Simulation summary

AcOF (space group R-3m) by DFT-r2SCAN => formation energy relative to the convex hull 0.0 meV/atom, cohesive energy Ec 6.55 eV atom⁻¹, mass density 8.17 g/cm3, spin-orbit-corrected formation energy per atom -4.128 eV atom⁻¹; vs experiment: AcOF (CaF2 type, Fm-3m): density 8.28 g/cm³ (X-ray density from lattice constants, X-ray diffraction)
rhombohedral Ti2CuS4 by DFT-r2SCAN => L* value 68, CIE a* -1, b* (CIELAB color) 5, chroma (C*ab) 5
hafnium zirconium niobium silicide (HfZrNb2Si2) (space group I4mm) by DFT-r2SCAN => elastic tensor component C11 202 GPa, elastic tensor component C12 177 GPa, elastic tensor component C13 85.4 GPa, elastic tensor component C33 335 GPa, elastic tensor component C44 90.3 GPa, elastic tensor component C66 144 GPa
Mn2ScCP (space group Cmcm) by DFT-r2SCAN => mean atomic volume 12.6 Å³/atom